When Ca3LaMg2 (Pmc21) is calculated with r2SCAN, the μ_La is 0.12 μ_B.